Simulation summary

With HISS, we obtain for ordered Hf0.5Zr0.5B2 (P6/mmm) (-1% (10-10) biaxial strain) a density of electronic states g(E) within roughly 0.2 eV on either side of the Fermi level of 0.086 states/eV per atom, a strain energy per atom of 4.317 meV atom⁻¹ and a ⟨σ∥⟩ (tension positive) of -7.096 GPa.
With PET-OMat-S (machine-learned potential), we obtain for CdNi3 (I4/mmm) an atomic volume of 12.9 Å3/atom.
Calculations on ordered HgSe0.125Te0.875 (Pmm2) with MACE-MPA-0 (machine-learned potential) (remark: without LO-TO splitting) yield a top zone-centre optical mode of 137 cm^-1.
Calculations on Ir3Ba2O8 (C2/m) (+2.4% (001) biaxial strain) with EV93 (remark: doubtful: the average over energy may be far from the value at the Fermi level itself, and can even change the other way) yield a density of electronic states g(E) within roughly 0.4 eV on either side of the Fermi level of 0.475 states/eV per atom.